formula  symmetry  case  theory  density of states within about 0.4 eV of the Fermi level [states/eV per atom]
Sc2Ge3S3Te3  R3m  P substituting for S (site 3 of 3), 11.1% P  rVV10  0.340
La3Ag3Zn8  C2/m  neutral Ag vacancy (next to 4 Ag and 4 Zn), 28-atom cell  PBEsol  0.600
Hf3Se4Te4Zr  P3m1, trigonal  -  rev-vdW-DF2  0.262
Ti6BP2  P-62m  neutral Ti vacancy (12-fold site), 27-atom cell  r²SCAN+D3(BJ)-ATM  0.608